Simulation summary

Formula  Symmetry  System  Method  Result
HfCr6Ge6  P6/mmm  -  PBE  computed gap between filled and empty bands at the mesh's k-points, which can be wider than the band gap (0 if under 0.1 eV) 0.00 eV
Sb₄TeSe₃Br₄  No. 156  -  LDA  computed smallest direct gap 0.745 eV
Ac₂HfN₂S₂  No. 139  +3% axial strain in the [001] direction  r2SCAN  energy relative to the unstrained cell 7.254 meV/atom; uniaxial stress, positive in tension 3.651 GPa
Ag₃InAl₂Se₆  No. 82  pressurized to 2 GPa  r2SCAN  hole mass (harmonic mean over directions) 0.438 m_e